{"compound": "tetragonal VW7", "space_group": "P4/mmm", "method": "Ziman's formula (on r²SCAN's electron-phonon coupling, with PBEsol's spin-orbit correction)", "r2SCAN phonon-limited temperature coefficient of resistivity α at 300 K with any correction for spin-orbit coupling [% per K]": 0.379}
{"compound": "LiMgPtSn", "space_group": "F-43m", "method": "Ziman's formula (on r²SCAN's electron-phonon coupling, with PBEsol's spin-orbit correction)", "r2SCAN phonon-limited temperature coefficient of resistivity α at 300 K with any correction for spin-orbit coupling [% per K]": 0.359}
{"compound": "trigonal ScHf2N3", "space_group": "P-3m1", "method": "Ziman's formula (on r²SCAN's electron-phonon coupling, with PBEsol's spin-orbit correction)", "r2SCAN phonon-limited temperature coefficient of resistivity α at 300 K with any correction for spin-orbit coupling [% per K]": 0.436}
{"compound": "rhombohedral HfTiCN", "space_group": "R3m", "method": "Ziman's formula (on r²SCAN's electron-phonon coupling, with PBEsol's spin-orbit correction)", "r2SCAN phonon-limited temperature coefficient of resistivity α at 300 K with any correction for spin-orbit coupling [% per K]": 0.469}
{"compound": "tetragonal HfTa2N", "space_group": "P4/nmm", "method": "Ziman's formula (on r²SCAN's electron-phonon coupling, with PBEsol's spin-orbit correction)", "r2SCAN phonon-limited temperature coefficient of resistivity α at 300 K with any correction for spin-orbit coupling [% per K]": 0.366}
{"compound": "Y4ThN5", "space_group": "C2/m", "system": "spin-orbit: if heavy", "method": "Ziman's formula (on r²SCAN's electron-phonon coupling, with PBEsol's spin-orbit correction)", "r2SCAN phonon-limited temperature coefficient of resistivity α at 300 K with any correction for spin-orbit coupling [% per K]": 0.462}
{"compound": "tetragonal SrTa7O9", "space_group": "P4/mmm", "method": "Ziman's formula (on r²SCAN's electron-phonon coupling, with PBEsol's spin-orbit correction)", "r2SCAN phonon-limited temperature coefficient of resistivity α at 300 K with any correction for spin-orbit coupling [% per K]": 0.396}
{"compound": "tetragonal hafnium silicon selenide", "space_group": "P4/nmm", "method": "Ziman's formula (on r²SCAN's electron-phonon coupling, with PBEsol's spin-orbit correction)", "r2SCAN phonon-limited temperature coefficient of resistivity α at 300 K with any correction for spin-orbit coupling [% per K]": 0.396}
{"compound": "hexagonal ordered TiSb0.5P0.5", "space_group": "P6_3/mmc", "method": "Ziman's formula (on r²SCAN's electron-phonon coupling, with PBEsol's spin-orbit correction)", "r2SCAN phonon-limited temperature coefficient of resistivity α at 300 K with any correction for spin-orbit coupling [% per K]": 0.401}
{"compound": "orthorhombic Zr3CBi", "space_group": "Cmcm", "method": "Ziman's formula (on r²SCAN's electron-phonon coupling, with PBEsol's spin-orbit correction)", "r2SCAN phonon-limited temperature coefficient of resistivity α at 300 K with any correction for spin-orbit coupling [% per K]": 0.378}
{"compound": "tetragonal Os2Al3", "space_group": "I4/mmm", "method": "Ziman's formula (on r²SCAN's electron-phonon coupling, with PBEsol's spin-orbit correction)", "r2SCAN phonon-limited temperature coefficient of resistivity α at 300 K with any correction for spin-orbit coupling [% per K]": 0.383}
{"compound": "hexagonal TaRu7", "space_group": "P-6m2", "method": "Ziman's formula (on r²SCAN's electron-phonon coupling, with PBEsol's spin-orbit correction)", "r2SCAN phonon-limited temperature coefficient of resistivity α at 300 K with any correction for spin-orbit coupling [% per K]": 0.371}
{"compound": "tetragonal ordered Ta2Se0.5S0.5", "space_group": "P4mm", "method": "Ziman's formula (on r²SCAN's electron-phonon coupling, with PBEsol's spin-orbit correction)", "r2SCAN phonon-limited temperature coefficient of resistivity α at 300 K with any correction for spin-orbit coupling [% per K]": 0.356}
{"compound": "monoclinic LaHgAl", "space_group": "C2/m", "method": "Ziman's formula (on r²SCAN's electron-phonon coupling, with PBEsol's spin-orbit correction)", "r2SCAN phonon-limited temperature coefficient of resistivity α at 300 K with any correction for spin-orbit coupling [% per K]": 0.352}
{"compound": "tetragonal WRh6Sn", "space_group": "P4/mmm", "method": "Ziman's formula (on r²SCAN's electron-phonon coupling, with PBEsol's spin-orbit correction)", "r2SCAN phonon-limited temperature coefficient of resistivity α at 300 K with any correction for spin-orbit coupling [% per K]": 0.365}
{"compound": "monoclinic Sc6Sb5Se", "space_group": "C2/m", "method": "Ziman's formula (on r²SCAN's electron-phonon coupling, with PBEsol's spin-orbit correction)", "r2SCAN phonon-limited temperature coefficient of resistivity α at 300 K with any correction for spin-orbit coupling [% per K]": 0.372}
{"compound": "orthorhombic NaPt5Be4", "space_group": "Pmmm", "system": "spin-orbit: if heavy", "method": "Ziman's formula (on r²SCAN's electron-phonon coupling, with PBEsol's spin-orbit correction)", "r2SCAN phonon-limited temperature coefficient of resistivity α at 300 K with any correction for spin-orbit coupling [% per K]": 0.368}
{"compound": "NiAs-type ScTe", "space_group": "P63/mmc", "system": "spin-orbit: if heavy", "method": "Ziman's formula (on r²SCAN's electron-phonon coupling, with PBEsol's spin-orbit correction)", "r2SCAN phonon-limited temperature coefficient of resistivity α at 300 K with any correction for spin-orbit coupling [% per K]": 0.359}
{"compound": "trigonal Y3PtAg2", "space_group": "P-3m1", "method": "Ziman's formula (on r²SCAN's electron-phonon coupling, with PBEsol's spin-orbit correction)", "r2SCAN phonon-limited temperature coefficient of resistivity α at 300 K with any correction for spin-orbit coupling [% per K]": 0.344}
{"compound": "rhombohedral Sc3AsTe2", "space_group": "R-3m", "system": "spin-orbit: if heavy", "method": "Ziman's formula (on r²SCAN's electron-phonon coupling, with PBEsol's spin-orbit correction)", "r2SCAN phonon-limited temperature coefficient of resistivity α at 300 K with any correction for spin-orbit coupling [% per K]": 0.365}
{"compound": "SrPtIn", "space_group": "Pnma", "method": "Ziman's formula (on r²SCAN's electron-phonon coupling, with PBEsol's spin-orbit correction)", "r2SCAN phonon-limited temperature coefficient of resistivity α at 300 K with any correction for spin-orbit coupling [% per K]": 0.344}
{"compound": "orthorhombic Ta4SnC2", "space_group": "Cmcm", "method": "Ziman's formula (on r²SCAN's electron-phonon coupling, with PBEsol's spin-orbit correction)", "r2SCAN phonon-limited temperature coefficient of resistivity α at 300 K with any correction for spin-orbit coupling [% per K]": 0.372}
{"compound": "monoclinic Zr4GeTe5", "space_group": "C2/m", "method": "Ziman's formula (on r²SCAN's electron-phonon coupling, with PBEsol's spin-orbit correction)", "r2SCAN phonon-limited temperature coefficient of resistivity α at 300 K with any correction for spin-orbit coupling [% per K]": 0.352}
{"compound": "hexagonal PtZn2Ga", "space_group": "P6_3/mmc", "method": "Ziman's formula (on r²SCAN's electron-phonon coupling, with PBEsol's spin-orbit correction)", "r2SCAN phonon-limited temperature coefficient of resistivity α at 300 K with any correction for spin-orbit coupling [% per K]": 0.349}
{"compound": "trigonal TaGeSi", "space_group": "P3_212", "method": "Ziman's formula (on r²SCAN's electron-phonon coupling, with PBEsol's spin-orbit correction)", "r2SCAN phonon-limited temperature coefficient of resistivity α at 300 K with any correction for spin-orbit coupling [% per K]": 0.376}
{"compound": "orthorhombic Pt3Cu4Zn", "space_group": "Immm", "method": "Ziman's formula (on r²SCAN's electron-phonon coupling, with PBEsol's spin-orbit correction)", "r2SCAN phonon-limited temperature coefficient of resistivity α at 300 K with any correction for spin-orbit coupling [% per K]": 0.351}
{"compound": "hexagonal InHf3N2", "space_group": "P6_3/mmc", "method": "Ziman's formula (on r²SCAN's electron-phonon coupling, with PBEsol's spin-orbit correction)", "r2SCAN phonon-limited temperature coefficient of resistivity α at 300 K with any correction for spin-orbit coupling [% per K]": 0.397}
{"compound": "BaAg2Au4", "space_group": "I4/mmm", "method": "Ziman's formula (on r²SCAN's electron-phonon coupling, with PBEsol's spin-orbit correction)", "r2SCAN phonon-limited temperature coefficient of resistivity α at 300 K with any correction for spin-orbit coupling [% per K]": 0.339}
{"compound": "Zr2Ta2C3", "space_group": "C2/m", "method": "Ziman's formula (on r²SCAN's electron-phonon coupling, with PBEsol's spin-orbit correction)", "r2SCAN phonon-limited temperature coefficient of resistivity α at 300 K with any correction for spin-orbit coupling [% per K]": 0.449}
{"compound": "cubic MgHf3N4", "space_group": "Pm-3m", "method": "Ziman's formula (on r²SCAN's electron-phonon coupling, with PBEsol's spin-orbit correction)", "r2SCAN phonon-limited temperature coefficient of resistivity α at 300 K with any correction for spin-orbit coupling [% per K]": 0.424}
{"compound": "tetragonal TaW7", "space_group": "P4/mmm", "method": "Ziman's formula (on r²SCAN's electron-phonon coupling, with PBEsol's spin-orbit correction)", "r2SCAN phonon-limited temperature coefficient of resistivity α at 300 K with any correction for spin-orbit coupling [% per K]": 0.369}
{"compound": "orthorhombic Hf3GaC", "space_group": "Cmcm", "method": "Ziman's formula (on r²SCAN's electron-phonon coupling, with PBEsol's spin-orbit correction)", "r2SCAN phonon-limited temperature coefficient of resistivity α at 300 K with any correction for spin-orbit coupling [% per K]": 0.372}